{"compound": "diamond-cubic Ge", "space_group": "Fd-3m", "system": "Al on Ge's site next to N on Ge's site, at the measured lattice, charge -1, spin 1/2, about Cs symmetry, nucleus: Ge with 4 Ge at 2.45 Å, 4.05 Å from the atom with the most spin, mean of 2 alike", "method": "HSE06", "remark": "this charge is never the stable one; the isotropic part lacks core polarization", "principal ⁷³Ge hyperfine value (smallest in size) [MHz]": -13.0, "principal ⁷³Ge hyperfine value (middle in size) [MHz]": -13.5, "principal ⁷³Ge hyperfine value (largest in size) [MHz]": -19.0}